Relaxed structures from a DFT study of these cases:
- an O vacancy with added 2 H near the interface of Hf0.5Zr0.5O2/SiO2 on Si(001)
- an O vacancy near the interface of Hf0.5Zr0.5O2/SiO2 on Si(001)

They can include metastable forms and reference structures, such as a clean host or a free molecule. Learned potentials proposed many of the starting structures, and made any amorphous part.

A periodic cell (H6Hf17O129Si122Zr16, charge +2), relaxed in r2SCAN:
290
Lattice="10.8885 0 0 0 10.8885 0 1.0861 -0.355 38.0228" pbc="T T T"
O 2.877 2.757 0.089
O 8.34 8.133 0.15
Si 4.055 3.881 0.279
Si 9.477 9.294 0.268
Si 1.623 1.756 0.4
Si 2.025 7.078 0.399
Si 4.121 9.411 0.411
Si 7.227 6.991 0.479
Si 7.532 1.823 0.578
Si 9.2 3.599 0.595
Si 0.255 8.173 1.548
Si 2.846 0.076 1.606
Si 5.688 2.803 1.648
Si 8.497 0.039 1.718
Si 3.05 5.481 1.723
Si 5.653 8.213 1.726
Si 0.126 2.784 1.833
Si 8.328 5.408 1.785
Si 4.283 1.403 2.974
Si 9.796 6.817 2.998
Si 1.545 9.56 2.997
Si 7.044 9.59 3.044
Si 1.574 4.177 3.067
Si 4.364 6.828 3.125
Si 9.804 1.32 3.186
Si 6.943 4.129 3.15
Si 5.639 0.047 4.38
Si 8.363 2.729 4.432
Si 2.939 2.76 4.377
Si 0.225 5.51 4.438
Si 2.926 8.212 4.381
Si 8.413 8.187 4.37
Si 0.269 -0.028 4.493
Si 5.661 5.488 4.532
Si 1.615 1.395 5.792
Si 6.992 1.387 5.776
Si 4.261 4.104 5.801
Si 9.741 4.114 5.775
Si 1.578 6.869 5.78
Si 7.066 6.858 5.808
Si 9.743 9.522 5.794
Si 4.293 9.566 5.764
Si 8.366 0.019 7.112
Si 0.218 2.749 7.134
Si 5.643 2.75 7.138
Si 2.917 5.494 7.133
Si 5.666 8.211 7.139
Si 2.956 0.038 7.164
Si 8.398 5.47 7.167
Si 0.212 8.182 7.164
Si 4.317 1.401 8.528
Si 9.719 1.381 8.479
Si 1.566 4.137 8.492
Si 7.001 4.104 8.502
Si 4.294 6.832 8.497
Si 9.747 6.832 8.541
Si 1.572 9.551 8.507
Si 7.028 9.572 8.504
Si 11.057 0.003 9.84
Si 2.954 2.805 9.843
Si 5.689 0.041 9.875
Si 8.345 2.723 9.856
Si 5.645 5.466 9.867
Si 11.102 5.463 9.885
Si 2.948 8.198 9.868
Si 8.367 8.206 9.88
Si 1.562 1.404 11.09
Si 9.688 4.101 11.193
Si 1.58 6.837 11.231
Si 6.981 6.848 11.221
Si 4.344 9.558 11.213
Si 7.02 1.374 11.293
Si 4.309 4.128 11.282
Si 9.703 9.561 11.279
Si 2.956 0.104 12.428
Si 11.06 2.682 12.45
Si 2.955 5.532 12.626
Si 8.341 5.489 12.553
Si 5.667 8.199 12.647
Si 11.103 8.192 12.591
Si 8.32 -0.017 12.711
Si 5.665 2.741 12.66
Si 1.52 4.062 13.751
Si 1.654 9.62 13.775
Si 9.775 1.353 13.944
Si 9.716 6.83 13.936
Si 4.271 1.334 13.958
Si 7.012 4.154 13.995
Si 4.234 6.941 14.074
Si 6.986 9.501 14.17
Si 2.595 2.512 15.094
Si 10.921 5.214 15.1
Si 0.528 0.19 15.187
Si 8.723 3.03 15.167
Si 5.84 5.764 15.298
Si 3.268 8.804 15.26
Si 5.087 10.422 15.268
Si 8.204 7.842 15.452
O 1.545 1.385 15.655
O 9.83 4.122 15.754
O 7.026 6.766 15.817
H 0.785 5.847 16.213
O 8.114 2.28 16.496
O 2.992 3.298 16.476
O 11.156 10.259 16.601
H 5.364 -0.038 16.672
O 5.111 5.313 16.703
O 2.49 8.711 16.75
O 8.896 8.075 16.95
Si 1.248 9.383 17.567
Si 7.807 2.697 18.002
Si 2.526 3.355 18.007
O 6.401 3.49 18.079
Si 5.238 4.612 18.125
O 1.016 4.009 18.189
O 9.987 5.919 18.159
Si 9.757 7.535 18.201
O 11.211 8.226 18.243
O 9.143 3.469 18.6
O 2.535 1.91 18.696
O 3.757 4.202 18.68
Si 10.421 4.458 18.661
O 1.849 10.271 18.788
O 7.504 1.391 18.873
O 5.836 5.589 19.301
Si 1.92 0.757 19.635
O 8.956 7.821 19.62
O 6.6 10.105 20.042
O 11.346 1.248 20.121
Si 7.484 0.574 20.241
O 10.65 4.608 20.352
H 11.463 5.078 20.588
O 9.01 0.293 20.668
Si 6.18 5.173 20.81
O 2.845 0.588 20.962
H 7.242 3.254 21.142
O 7.556 4.199 21.08
Si 9.138 7.928 21.22
Si 10.173 1.323 21.253
Hf 5.946 8.752 21.274
O 5.101 4.131 21.434
O 6.91 1.471 21.506
O 6.342 6.591 21.534
O 10.265 8.909 21.706
O 3.106 5.747 21.754
O 4.097 8.21 21.915
O 9.171 6.439 21.955
O 7.786 8.519 22.05
Zr 9.567 4.089 22.2
O 2.703 3.15 22.301
Si 3.759 4.36 22.27
O 1.458 7.675 22.27
Si 2.94 7.204 22.448
O 5.432 10.249 22.545
O 10.676 0.496 22.622
Hf 3.015 1.038 22.852
O 11.206 4.596 23.15
Zr 11.465 9.294 23.213
O 2.512 9.962 23.298
Hf 6.508 0.891 23.389
Zr 7.598 6.717 23.405
O 4.829 1.915 23.508
O 8.755 2.452 23.734
O 6.463 5.029 23.787
O 1.495 1.783 23.923
O 3.839 4.577 23.917
O 8.856 5.011 24.03
O 3.353 7.214 24.099
O 5.875 7.65 24.118
Zr 4.408 9.227 24.14
Hf 1.845 3.799 24.315
Hf 10.465 1.479 24.49
Zr 10.488 6.063 24.836
O 8.815 7.518 24.828
O 11.512 7.845 24.769
O 6.17 10.253 24.878
O 10.694 10.434 24.918
Hf 5.052 5.93 25.014
O 3.661 0.35 25.053
Zr 7.538 3.725 25.066
O 6.747 1.772 25.269
O 1.486 5.522 25.429
O 11.072 3.22 25.491
Zr 4.606 2.212 25.684
O 2.793 2.984 25.98
O 5.606 4.02 25.971
Hf 2.219 7.358 26.082
O 3.759 8.814 26.075
O 6.822 6.203 26.28
O 8.543 9.759 26.474
O 3.838 6.08 26.572
O 9.892 6.03 26.704
O 9.85 1.377 26.828
Hf 8.337 7.62 26.828
Zr 6.751 10.58 26.782
O 1.409 0.775 26.886
Hf 10.467 10.241 26.939
Zr 3.009 10.518 26.948
O 8.057 3.753 26.96
O 1.362 9.128 26.953
O 4.798 0.918 27.288
Hf 1.045 2.716 27.336
O 6.539 8.735 27.578
O 10.026 8.187 27.919
Zr 6.578 4.934 27.963
O 7.3 1.125 28.138
O 1.963 6.897 28.118
O 10.423 3.862 28.264
Hf 8.917 2.408 28.363
O 2.342 3.808 28.397
O 4.983 3.708 28.528
Zr 3.451 5.52 28.596
O 8.11 6.236 28.586
Hf 10.007 5.787 28.837
O 5.316 6.419 28.912
O 2.806 9.765 28.952
O 10.674 10.42 28.973
Zr 0.898 8.543 29.072
Zr 5.677 1.905 29.253
O 1.005 1.901 29.39
O 7.403 3.448 29.412
Hf 5.847 8.352 29.475
O 5.479 10.482 29.636
O 3.802 1.52 29.899
O 11.047 6.965 30.111
O 9.321 1.861 30.272
Hf 2.441 2.989 30.303
O 7.471 8.24 30.432
O 2.953 5.122 30.456
Hf 3.689 10.387 30.584
Zr 10.96 0.531 30.709
O 9.634 4.683 30.764
O 4.471 8.495 30.939
O 0.953 9.37 30.982
O 5.907 2.536 31.285
Zr 7.996 3.264 31.465
O 2.061 0.892 31.646
O 1.106 3.672 31.723
Si 10.643 4.516 32.018
Si 7.779 8.422 32.014
O 3.576 3.381 32.129
O 7.119 4.968 32.095
O 2.457 7.237 32.334
O 9.235 7.851 32.274
Hf 11.221 7.894 32.271
O 9.939 0.148 32.389
O 7.534 9.972 32.371
Si 4.915 2.617 32.589
Zr 2.593 5.198 32.593
O 7.85 1.719 32.667
O 11.294 5.835 32.661
O 3.278 9.86 32.741
O 6.554 7.613 32.807
O 4.36 1.119 32.926
Si 8.45 0.267 33.02
O 4.783 5.969 33.021
Si 2.838 0.502 33.06
O 9.792 3.623 33.104
Hf 4.116 7.978 33.058
Si 6.437 5.958 33.154
O 5.506 3.348 33.912
O 11.229 8.771 34.014
O 1.99 0.807 34.356
O 2.477 5.249 34.526
O 7.254 5.848 34.549
O 8.276 0.095 34.626
Si 10.024 3.462 34.79
O 3.462 7.649 34.888
O 11.553 2.903 35.089
O 8.817 2.536 35.283
O 3.527 2.581 35.349
O 9.695 4.946 35.318
O 9.298 7.497 35.288
Si 2.002 1.983 35.5
Si 5.154 2.838 35.456
Si 8.538 6.085 35.543
Si 10.778 8.189 35.459
Si 7.841 1.278 35.649
O 6.231 1.604 35.585
Si 2.48 6.508 35.559
O 11.859 7.033 35.788
O 5.471 3.85 36.685
O 10.832 9.271 36.683
O 1.906 1.297 36.954
O 2.894 5.928 37.004
O 7.909 6.015 37.029
O 8.2 0.828 37.136
H 5.849 9.625 37.215
H 10.746 3.642 37.267
O 4.118 7.924 37.951

A periodic cell (H6Hf17O129Si122Zr16, charge +2), relaxed in r2SCAN:
290
Lattice="10.8885 0 0 0 10.8885 0 1.0861 -0.355 38.0228" pbc="T T T"
O 2.861 2.743 0.099
O 8.324 8.118 0.163
Si 4.041 3.864 0.286
Si 9.467 9.273 0.274
Si 1.61 1.737 0.408
Si 2.014 7.057 0.404
Si 4.106 9.392 0.408
Si 7.218 6.971 0.493
Si 7.523 1.804 0.572
Si 9.19 3.584 0.593
Si 2.836 0.06 1.608
Si 5.679 2.787 1.645
Si 0.245 8.156 1.553
Si 8.489 0.026 1.719
Si 3.041 5.468 1.731
Si 5.64 8.2 1.727
Si 0.113 2.773 1.836
Si 8.323 5.392 1.794
Si 4.273 1.392 2.974
Si 9.786 6.806 3.003
Si 1.533 9.549 2.999
Si 7.031 9.581 3.042
Si 1.56 4.167 3.069
Si 4.352 6.819 3.129
Si 9.791 1.311 3.188
Si 6.93 4.116 3.15
Si 5.628 0.041 4.38
Si 8.351 2.722 4.434
Si 2.928 2.752 4.376
Si 0.216 5.503 4.442
Si 2.915 8.206 4.383
Si 8.401 8.18 4.369
Si 0.258 -0.034 4.493
Si 5.651 5.48 4.532
Si 1.603 1.391 5.79
Si 6.977 1.384 5.776
Si 4.249 4.101 5.798
Si 9.727 4.11 5.775
Si 1.565 6.866 5.781
Si 7.054 6.854 5.807
Si 9.729 9.519 5.793
Si 4.28 9.563 5.763
Si 8.355 0.021 7.109
Si 0.207 2.749 7.131
Si 5.631 2.75 7.138
Si 2.906 5.493 7.131
Si 5.654 8.211 7.136
Si 2.945 0.038 7.163
Si 8.388 5.471 7.166
Si 11.088 8.182 7.163
Si 4.302 1.406 8.527
Si 9.707 1.385 8.476
Si 1.553 4.14 8.487
Si 6.989 4.107 8.501
Si 4.28 6.836 8.492
Si 9.734 6.836 8.54
Si 1.558 9.554 8.505
Si 7.014 9.577 8.498
Si 11.045 0.01 9.837
Si 2.938 2.812 9.84
Si 5.676 0.047 9.87
Si 8.338 2.731 9.854
Si 5.631 5.474 9.86
Si 11.094 5.47 9.881
Si 2.934 8.203 9.864
Si 8.355 8.217 9.873
Si 1.545 1.413 11.089
Si 9.682 4.112 11.19
Si 1.567 6.845 11.232
Si 6.963 6.865 11.207
Si 4.327 9.567 11.207
Si 7.009 1.383 11.283
Si 4.291 4.141 11.275
Si 9.69 9.571 11.275
Si 2.941 0.113 12.424
Si 11.052 2.695 12.457
Si 8.334 5.517 12.53
Si 5.65 2.756 12.642
Si 2.944 5.546 12.63
Si 5.649 8.212 12.638
Si 11.089 8.204 12.589
Si 8.307 -0.005 12.704
Si 1.515 4.076 13.76
Si 1.634 9.635 13.777
Si 4.262 1.35 13.942
Si 9.752 1.369 13.944
Si 9.694 6.852 13.933
Si 6.994 4.19 13.952
Si 4.22 6.966 14.078
Si 6.968 9.516 14.156
Si 2.599 2.522 15.097
Si 8.687 3.067 15.129
Si 10.901 5.233 15.085
Si 0.509 0.212 15.184
Si 5.837 5.786 15.282
Si 3.255 8.837 15.266
Si 5.078 10.446 15.255
Si 8.182 7.875 15.453
O 1.535 1.401 15.636
O 9.799 4.143 15.733
O 7.018 6.782 15.832
H 0.775 5.88 16.18
O 8.005 2.348 16.45
O 3.025 3.241 16.505
O 11.15 10.308 16.614
H 5.361 -0.011 16.658
O 5.104 5.276 16.664
O 2.494 8.775 16.765
O 8.866 8.176 16.942
Si 1.251 9.446 17.582
Si 7.721 2.751 17.955
Si 2.455 3.382 18
O 0.918 3.986 18.009
O 9.948 5.999 18.031
Si 5.152 4.641 18.117
O 6.277 3.458 18.165
Si 9.748 7.605 18.17
O 11.204 8.289 18.238
O 8.987 3.646 18.536
Si 10.394 4.551 18.578
O 3.661 4.284 18.668
O 2.464 1.995 18.802
O 1.846 10.336 18.807
O 7.583 1.429 18.858
O 5.768 5.664 19.245
O 8.975 7.87 19.618
Si 1.853 0.801 19.697
H 8.135 4.284 19.894
O 6.597 10.183 20.048
O 11.218 1.219 20.092
Si 7.419 0.672 20.239
O 10.647 4.688 20.182
Si 6.26 5.279 20.72
O 7.76 4.525 20.779
O 8.837 0.495 20.962
O 2.747 0.637 21.05
H 6.066 2.348 21.242
Si 9.215 8.046 21.206
Si 10.184 1.412 21.339
Hf 6.01 8.825 21.326
O 6.644 1.59 21.435
O 5.284 4.16 21.438
O 6.381 6.675 21.497
O 10.366 9.023 21.632
O 3.31 5.815 21.705
Zr 9.928 4.467 21.927
O 9.307 6.578 21.986
O 4.167 8.302 21.956
O 7.868 8.587 22.059
O 1.566 7.747 22.21
O 2.864 3.182 22.291
Si 3.897 4.412 22.258
Si 3.031 7.238 22.425
O 10.77 0.497 22.599
O 5.525 10.303 22.615
Hf 3.149 1.096 22.927
O 11.426 4.797 23.142
Zr 0.673 9.303 23.188
Zr 7.66 6.721 23.377
O 2.595 10.012 23.393
Hf 6.596 0.888 23.649
O 4.971 1.98 23.604
O 6.541 5.073 23.772
O 1.578 1.822 23.899
O 8.453 1.976 23.934
O 3.896 4.662 23.897
O 8.948 4.874 23.916
O 3.387 7.242 24.091
O 5.934 7.663 24.085
Zr 4.47 9.242 24.166
Hf 1.942 3.818 24.304
Hf 10.466 1.494 24.372
O 11.525 7.81 24.711
Zr 10.498 5.994 24.859
O 8.819 7.433 24.859
O 6.284 10.182 24.939
O 10.739 10.497 24.905
Zr 7.554 3.651 25.004
Hf 5.1 5.97 25.011
O 3.781 0.415 25.171
O 11.064 3.228 25.401
O 1.497 5.501 25.514
O 6.637 1.689 25.584
O 5.667 4.073 25.868
O 2.797 3.023 26
Hf 2.214 7.347 26.047
Zr 4.66 2.251 26.08
O 3.77 8.782 26.075
O 6.799 6.224 26.324
O 3.852 6.066 26.567
O 8.644 9.673 26.597
O 9.872 5.972 26.711
O 1.478 0.781 26.925
O 9.939 1.435 26.903
O 8.073 3.707 26.901
Hf 8.355 7.54 26.884
Hf 10.529 10.348 26.936
Zr 6.81 10.53 26.867
O 1.31 9.094 26.958
Zr 3.04 10.456 26.983
Hf 1.026 2.722 27.291
O 4.853 0.644 27.464
O 6.551 8.679 27.65
Zr 6.55 4.827 27.883
O 5.09 3.232 28.118
O 1.948 6.89 28.113
O 7.417 1.008 28.242
O 9.991 7.919 28.152
O 10.445 3.881 28.278
Hf 8.936 2.436 28.41
O 2.381 3.745 28.409
Zr 3.343 5.525 28.576
O 8.056 6.11 28.586
Hf 9.989 5.813 28.888
O 5.278 6.239 28.92
O 2.804 9.691 28.972
O 10.639 10.348 28.976
Zr 0.862 8.492 29.113
Zr 5.739 1.696 29.329
O 0.989 1.861 29.394
O 7.361 3.402 29.419
Hf 5.827 8.2 29.501
O 5.522 10.386 29.783
O 3.811 1.442 29.937
O 11.152 6.875 30.205
O 9.332 1.87 30.306
Hf 2.439 2.912 30.317
O 3.033 5.028 30.461
O 7.435 8.096 30.475
Hf 3.684 10.306 30.611
Zr 10.946 0.496 30.716
O 9.592 4.679 30.792
O 4.429 8.378 30.935
O 0.916 9.338 31.009
O 5.863 2.544 31.298
Zr 7.965 3.25 31.48
O 2.043 0.846 31.664
O 1.082 3.663 31.687
Si 10.617 4.486 32.027
Si 7.766 8.358 32.042
O 7.112 4.95 32.126
O 3.513 3.301 32.191
O 9.226 7.795 32.294
Hf 11.216 7.836 32.291
O 7.539 9.922 32.346
O 9.923 0.137 32.397
O 2.44 7.181 32.355
O 7.803 1.673 32.645
Si 4.885 2.575 32.615
Zr 2.562 5.143 32.598
O 11.271 5.778 32.722
O 3.275 9.809 32.744
O 4.361 1.064 32.947
O 6.538 7.583 32.867
Si 8.425 0.232 33.01
O 4.771 5.921 33.044
Si 2.833 0.455 33.071
O 9.779 3.568 33.105
Hf 4.104 7.918 33.077
Si 6.421 5.921 33.194
O 5.491 3.313 33.927
O 11.221 8.733 34.029
O 1.99 0.755 34.372
O 2.476 5.201 34.534
O 8.234 0.057 34.616
O 7.237 5.799 34.585
Si 10.01 3.415 34.789
O 3.447 7.606 34.903
O 11.54 2.855 35.089
O 8.8 2.49 35.277
O 9.681 4.897 35.324
O 9.289 7.453 35.304
O 3.513 2.542 35.363
Si 1.99 1.94 35.507
Si 5.137 2.807 35.471
Si 10.77 8.148 35.47
Si 7.821 1.239 35.65
O 6.212 1.572 35.606
Si 8.532 6.041 35.562
Si 2.466 6.46 35.567
O 11.845 6.985 35.797
O 5.455 3.829 36.692
O 10.827 9.236 36.689
O 1.891 1.264 36.966
O 2.883 5.892 37.016
O 8.195 0.792 37.135
O 7.91 5.975 37.051
H 5.831 9.605 37.211
H 10.74 3.632 37.269
O 4.103 7.904 37.95

A periodic cell (H6Hf17O129Si122Zr16, charge +2), relaxed in r2SCAN:
290
Lattice="10.8885 0 0 0 10.8885 0 1.0861 -0.355 38.0228" pbc="T T T"
O 2.876 2.751 0.091
O 8.339 8.128 0.145
Si 4.059 3.868 0.282
Si 9.48 9.285 0.262
Si 1.625 1.746 0.405
Si 2.028 7.071 0.403
Si 4.121 9.406 0.419
Si 7.229 6.983 0.476
Si 7.536 1.813 0.58
Si 9.201 3.592 0.6
Si 2.846 0.07 1.617
Si 0.254 8.166 1.551
Si 8.5 0.03 1.72
Si 5.689 2.792 1.652
Si 3.053 5.474 1.727
Si 5.654 8.204 1.729
Si 0.127 2.777 1.838
Si 8.328 5.403 1.789
Si 4.282 1.399 2.984
Si 9.793 6.814 3.005
Si 1.541 9.555 3.004
Si 7.043 9.585 3.049
Si 1.573 4.173 3.073
Si 4.363 6.823 3.131
Si 9.802 1.316 3.192
Si 6.94 4.125 3.154
Si 5.638 0.044 4.389
Si 8.36 2.728 4.439
Si 2.937 2.757 4.389
Si 0.223 5.508 4.445
Si 2.923 8.209 4.389
Si 8.41 8.184 4.38
Si 0.265 -0.031 4.502
Si 5.659 5.484 4.54
Si 1.61 1.393 5.803
Si 6.986 1.388 5.786
Si 4.259 4.104 5.814
Si 9.735 4.114 5.784
Si 1.572 6.87 5.79
Si 7.061 6.856 5.819
Si 9.737 9.523 5.806
Si 4.287 9.565 5.774
Si 8.361 0.024 7.124
Si 0.211 2.751 7.144
Si 2.911 5.495 7.144
Si 2.95 0.037 7.178
Si 5.64 2.749 7.156
Si 8.394 5.471 7.181
Si 0.206 8.184 7.178
Si 5.658 8.212 7.15
Si 4.306 1.404 8.545
Si 9.711 1.388 8.494
Si 1.558 4.14 8.502
Si 6.997 4.107 8.523
Si 4.283 6.837 8.51
Si 1.564 9.553 8.527
Si 7.018 9.578 8.513
Si 9.74 6.835 8.557
Si 5.677 0.04 9.89
Si 11.049 0.012 9.857
Si 8.345 2.731 9.882
Si 2.941 2.812 9.859
Si 5.633 5.472 9.88
Si 11.098 5.468 9.901
Si 2.937 8.197 9.891
Si 8.355 8.215 9.89
Si 1.548 1.416 11.113
Si 9.693 4.113 11.221
Si 6.964 6.862 11.23
Si 4.333 9.558 11.236
Si 7.005 1.38 11.305
Si 4.291 4.14 11.299
Si 1.571 6.834 11.261
Si 9.692 9.57 11.29
Si 2.945 0.111 12.442
Si 11.065 2.699 12.497
Si 8.332 5.516 12.556
Si 11.085 8.197 12.606
Si 8.304 -0.011 12.72
Si 5.646 2.753 12.668
Si 2.948 5.535 12.672
Si 5.648 8.195 12.678
Si 1.531 4.068 13.827
Si 1.636 9.628 13.784
Si 4.255 1.348 13.972
Si 9.739 1.372 13.957
Si 6.994 4.185 13.976
Si 9.686 6.856 13.96
Si 4.221 6.947 14.137
Si 6.97 9.509 14.182
Si 10.893 5.24 15.111
Si 0.485 0.197 15.174
Si 2.597 2.491 15.172
Si 8.676 3.06 15.164
Si 5.843 5.754 15.344
Si 3.254 8.845 15.289
Si 5.081 10.445 15.275
Si 8.174 7.872 15.494
O 1.514 1.368 15.666
O 9.793 4.144 15.735
O 7.013 6.776 15.868
H 0.746 5.906 16.208
O 7.99 2.356 16.484
O 3.043 3.119 16.617
O 11.09 10.266 16.582
H 5.359 -0.015 16.68
O 5.171 5.194 16.74
O 2.491 8.82 16.792
O 8.839 8.182 16.991
Si 1.204 9.447 17.568
Si 7.814 2.737 18.021
O 0.975 4.081 18.02
Si 2.459 3.38 18.092
O 9.902 5.998 18.064
Si 5.23 4.571 18.204
Si 9.738 7.602 18.204
O 11.206 8.262 18.232
O 6.342 3.381 18.28
O 9.137 3.553 18.508
Si 10.42 4.567 18.61
O 3.729 4.206 18.742
O 1.721 10.39 18.796
O 7.703 1.369 18.89
O 2.295 2.052 19
O 5.854 5.596 19.322
Si 1.539 0.818 19.707
O 9.026 7.924 19.675
O 10.843 1.153 19.944
O 6.477 10.13 19.96
Si 7.222 0.648 20.214
O 10.724 4.756 20.201
Si 6.354 5.218 20.809
H 5.945 2.457 21.146
O 7.807 4.592 21.114
O 8.519 0.503 21.196
O 2.179 0.608 21.211
Si 9.812 1.595 21.151
O 6.294 1.552 21.287
Si 9.236 8.114 21.265
Hf 5.981 8.759 21.275
O 5.305 4.09 21.459
O 6.323 6.665 21.546
O 3.32 5.709 21.735
O 10.348 9.15 21.726
Zr 9.733 4.449 21.789
O 4.139 8.235 21.95
O 7.832 8.598 22.048
H 0.682 0.826 22.137
O 9.397 6.674 22.07
O 1.545 7.586 22.22
O 2.893 3.081 22.307
Si 3.928 4.315 22.282
Si 3.039 7.136 22.43
O 10.645 0.861 22.479
O 5.485 10.26 22.55
Hf 3.099 1.012 22.954
O 11.303 4.621 23.17
Zr 7.658 6.653 23.34
Zr 0.707 9.103 23.258
O 2.564 9.905 23.353
Hf 6.653 0.845 23.518
O 4.978 1.916 23.601
O 6.506 5.014 23.81
O 1.538 1.735 23.925
O 8.521 1.99 23.872
O 3.903 4.553 23.932
O 8.902 4.877 23.949
O 3.403 7.166 24.091
O 5.945 7.618 24.117
Zr 4.488 9.17 24.127
Hf 1.888 3.787 24.266
Hf 10.428 1.495 24.551
Zr 10.493 5.915 24.841
O 8.825 7.399 24.834
O 11.531 7.73 24.758
O 6.254 10.205 24.847
O 10.741 10.435 24.813
O 3.715 0.348 25.04
Zr 7.558 3.633 25.016
Hf 5.114 5.916 25.027
O 6.7 1.66 25.467
O 11.071 3.208 25.474
O 1.525 5.454 25.467
Zr 4.634 2.199 25.758
O 2.796 2.957 25.988
O 5.668 3.999 25.958
Hf 2.263 7.283 26.081
O 3.802 8.777 26.053
O 6.812 6.206 26.331
O 8.571 9.714 26.426
O 3.875 6.032 26.579
O 9.917 5.968 26.728
O 1.421 0.736 26.847
O 9.847 1.324 26.759
Hf 8.356 7.574 26.821
Zr 6.8 10.574 26.782
O 8.097 3.71 26.907
O 1.389 9.077 26.899
Hf 10.501 10.185 26.878
Zr 3.028 10.471 26.927
O 4.789 0.842 27.331
Hf 1.096 2.687 27.326
O 6.569 8.725 27.589
Zr 6.607 4.886 27.942
O 10.059 8.174 27.872
O 2.024 6.883 28.123
O 7.335 1.055 28.182
Hf 8.939 2.359 28.337
O 10.45 3.797 28.253
O 2.366 3.785 28.408
O 5.013 3.635 28.484
Zr 3.487 5.489 28.606
O 8.135 6.193 28.59
Hf 10.021 5.719 28.837
O 5.352 6.365 28.924
O 2.815 9.743 28.925
O 10.696 10.401 28.911
Zr 0.909 8.506 29.039
Zr 5.695 1.846 29.268
O 1.049 1.855 29.365
O 7.44 3.406 29.389
Hf 5.869 8.316 29.47
O 5.496 10.451 29.673
O 3.822 1.488 29.92
O 11.062 6.927 30.078
O 9.356 1.825 30.245
Hf 2.461 2.954 30.309
O 7.493 8.217 30.427
O 2.99 5.082 30.464
Hf 3.691 10.346 30.576
Zr 10.977 0.493 30.672
O 9.655 4.639 30.76
O 4.469 8.449 30.92
O 0.957 9.336 30.948
O 5.923 2.518 31.283
Zr 8.017 3.235 31.451
O 2.069 0.858 31.64
O 1.122 3.64 31.719
Si 10.661 4.483 32.018
Si 7.8 8.387 32.009
O 3.587 3.345 32.14
O 7.139 4.934 32.091
O 2.47 7.206 32.329
O 9.255 7.806 32.261
Hf 11.24 7.867 32.259
O 9.963 0.113 32.363
O 7.561 9.934 32.381
O 7.877 1.684 32.641
Si 4.932 2.586 32.592
Zr 2.611 5.167 32.596
O 11.311 5.808 32.648
O 3.289 9.829 32.731
O 6.57 7.578 32.794
O 4.377 1.087 32.923
Si 8.482 0.236 33.01
O 4.799 5.936 33.016
Hf 4.133 7.947 33.047
Si 2.851 0.473 33.053
O 9.808 3.598 33.105
Si 6.454 5.925 33.149
O 5.525 3.319 33.911
O 11.239 8.748 33.998
O 2.007 0.781 34.352
O 2.492 5.227 34.528
O 7.271 5.821 34.543
O 8.31 0.082 34.619
Si 10.04 3.442 34.791
O 3.481 7.626 34.877
O 11.568 2.879 35.087
O 8.826 2.523 35.281
O 3.544 2.553 35.346
O 9.713 4.928 35.315
O 9.31 7.478 35.279
Si 10.79 8.172 35.45
Si 2.017 1.957 35.498
Si 5.17 2.811 35.457
Si 8.552 6.065 35.54
Si 7.861 1.258 35.646
O 6.248 1.576 35.581
Si 2.495 6.491 35.556
O 11.874 7.019 35.775
O 5.484 3.825 36.685
O 10.84 9.254 36.674
O 1.916 1.276 36.954
O 2.904 5.92 37.005
O 7.921 6.001 37.025
O 8.218 0.813 37.135
H 5.847 9.623 37.224
H 10.746 3.632 37.27
O 4.117 7.921 37.955
